Calculated properties

Yb3Ni13B2 (space group P6/mmm, No. 191); DFT-r2SCAN; average Bader volume of Yb 14.3 Å^3; average Bader volume of Ni 12.7 Å^3; average Bader volume of B 7.6 Å^3
Sr3Pt8Bi (space group R3m, No. 160); DFT-r2SCAN; average Bader volume of Sr 16.4 Å^3; average Bader volume of Pt 20.7 Å^3; average Bader volume of Bi 22.7 Å^3
NbOsB (space group Pbam, No. 55); DFT-r2SCAN; average Bader volume of Nb 11.5 Å^3; average Bader volume of Os 17.0 Å^3; average Bader volume of B 8.3 Å^3
Se2S (space group P1, No. 1); r²SCAN+rVV10; average Bader volume of Se 29.5 Å^3; average Bader volume of S 26.4 Å^3
Ta5P3 (space group Pnma, No. 62); DFT-r2SCAN; average Bader volume of Ta 14.5 Å^3; average Bader volume of P 17.2 Å^3
Cs2CeZnO4 (space group I-4); DFT-r2SCAN; average Bader volume of Cs 33.5 Å^3; average Bader volume of Ce 19.3 Å^3; average Bader volume of Zn 11.6 Å^3; average Bader volume of O 17.8 Å^3
Na2LiB5P2O14 (space group P21/m); DFT-r2SCAN; average Bader volume of Na 8.9 Å^3; average Bader volume of Li 3.2 Å^3; average Bader volume of B 1.4 Å^3; average Bader volume of P 2.8 Å^3; average Bader volume of O 16.4 Å^3
Tl2SrNb2O7 (space group C2/m, No. 12); r²SCAN+rVV10; average Bader volume of Tl 26.1 Å^3; average Bader volume of Sr 15.6 Å^3; average Bader volume of Nb 8.9 Å^3; average Bader volume of O 13.3 Å^3
Pt2ZrIn (space group Pmmn); DFT-r2SCAN; average Bader volume of Pt 21.5 Å^3; average Bader volume of Zr 12.8 Å^3; average Bader volume of In 15.7 Å^3
double perovskite Ba2ZnUO6; DFT-r2SCAN; average Bader volume of Ba 22.6 Å^3; average Bader volume of Zn 8.8 Å^3; average Bader volume of U 13.5 Å^3; average Bader volume of O 13.4 Å^3
Ba5Bi2Sb (space group Pbam, No. 55); r²SCAN+rVV10; average Bader volume of Ba 33.9 Å^3; average Bader volume of Bi 61.4 Å^3; average Bader volume of Sb 59.2 Å^3
Ti3ON3 (space group I-43m); DFT-r2SCAN; average Bader volume of Ti 7.4 Å^3; average Bader volume of O 14.4 Å^3; average Bader volume of N 12.7 Å^3
Y2MgCBi (space group P4/mmm, No. 123); DFT-r2SCAN; average Bader volume of Y 16.7 Å^3; average Bader volume of Mg 7.0 Å^3; average Bader volume of C 23.3 Å^3; average Bader volume of Bi 45.8 Å^3
Hf2FeZn (space group P4/mmm, No. 123); DFT-r2SCAN; average Bader volume of Hf 15.3 Å^3; average Bader volume of Fe 18.0 Å^3; average Bader volume of Zn 19.0 Å^3
BaGa2AlGe (space group Imm2, No. 44); DFT-r2SCAN; average Bader volume of Ba 26.2 Å^3; average Bader volume of Ga 22.3 Å^3; average Bader volume of Al 14.8 Å^3; average Bader volume of Ge 28.2 Å^3
C12H20N4O2 (space group P-1, No. 2); r²SCAN+rVV10; average Bader volume of C 8.0 Å^3; average Bader volume of H 6.0 Å^3; average Bader volume of O 14.8 Å^3; average Bader volume of N 13.5 Å^3
SrAlGe3 (space group I4mm, No. 107); DFT-r2SCAN; average Bader volume of Sr 19.5 Å^3; average Bader volume of Al 10.9 Å^3; average Bader volume of Ge 26.8 Å^3
Y2MnO2Se2 (space group C2/m); DFT-r2SCAN; average Bader volume of Y 13.9 Å^3; average Bader volume of Mn 11.1 Å^3; average Bader volume of O 12.9 Å^3; average Bader volume of Se 30.7 Å^3
SiSe2 (space group P21/c); r²SCAN+rVV10; average Bader volume of Si 8.5 Å^3; average Bader volume of Se 35.6 Å^3
KCuPdS5 (space group P21/m, No. 11); DFT-r2SCAN; average Bader volume of K 21.6 Å^3; average Bader volume of Cu 12.9 Å^3; average Bader volume of Pd 19.6 Å^3; average Bader volume of S 23.4 Å^3
BaMg2Zn6 (space group Immm, No. 71); DFT-r2SCAN; average Bader volume of Ba 29.7 Å^3; average Bader volume of Mg 7.3 Å^3; average Bader volume of Zn 24.7 Å^3
La4NiGa3 (space group Pmm2, No. 25); DFT-r2SCAN; average Bader volume of La 26.5 Å^3; average Bader volume of Ni 22.3 Å^3; average Bader volume of Ga 27.8 Å^3
Ca3Ni2Ga4 (space group C2/m, No. 12); DFT-r2SCAN; average Bader volume of Ca 15.0 Å^3; average Bader volume of Ni 21.2 Å^3; average Bader volume of Ga 23.6 Å^3
FeCoAl2 (space group Pmma, No. 51); DFT-r2SCAN; average Bader volume of Fe 17.7 Å^3; average Bader volume of Co 18.1 Å^3; average Bader volume of Al 5.7 Å^3
HfPtGa6 (space group R-3m, No. 166); DFT-r2SCAN; average Bader volume of Hf 15.8 Å^3; average Bader volume of Pt 24.2 Å^3; average Bader volume of Ga 17.7 Å^3
SrCa2Ti2O7 (space group P42/mnm, No. 136); DFT-r2SCAN; average Bader volume of Sr 15.3 Å^3; average Bader volume of Ca 11.9 Å^3; average Bader volume of Ti 6.7 Å^3; average Bader volume of O 13.4 Å^3
Ca3BN2I3 (space group R32); r²SCAN+rVV10; average Bader volume of Ca 14.1 Å^3; average Bader volume of B 3.5 Å^3; average Bader volume of N 21.6 Å^3; average Bader volume of I 51.6 Å^3
Zr4TiRu5 (space group P4/mmm, No. 123); DFT-r2SCAN; average Bader volume of Zr 12.9 Å^3; average Bader volume of Ti 9.8 Å^3; average Bader volume of Ru 21.2 Å^3
cubic SrCl2; r²SCAN+rVV10; average Bader volume of Sr 18.6 Å^3; average Bader volume of Cl 31.7 Å^3
CeSi5 (space group Immm, No. 71); DFT-r2SCAN; average Bader volume of Ce 19.1 Å^3; average Bader volume of Si 17.2 Å^3
SrRh2Sb2 (space group C2/m); DFT-r2SCAN; average Bader volume of Sr 19.6 Å^3; average Bader volume of Rh 22.1 Å^3; average Bader volume of Sb 25.9 Å^3
Na2PTe3 (space group C2/m, No. 12); r²SCAN+rVV10; average Bader volume of Na 10.2 Å^3; average Bader volume of P 19.0 Å^3; average Bader volume of Te 49.9 Å^3